Simulation summary

Crystal	System	Functional	Remark	Peak restoring force on Br [eV/Å]	Vertical rise Δz of Br at maximum force [Å]	Polar angle of the outgoing velocity as the Br comes free [deg]	Lateral kinetic energy of the Br atom as it clears the surface [eV]	Lattice kinetic energy as the departing Br atom clears the slab [eV]	Maximum substrate atom displacement at the moment of Br escape [Å]
initially clean Cu(110) with 8.4 Br atoms added per nm²	recoil ejection of Br from the surface, single trajectory, Br bonded to 5 Cu atoms of the slab and 0.16 Å lower than the highest atom, given 3.157 eV of kinetic energy along the outward normal, 0.72 nm² supercell, T = 0 K	r2SCAN molecular dynamics	may be off, as the trajectory didn't conserve energy well	1.27	0.76	4	0.00	0.21	0.50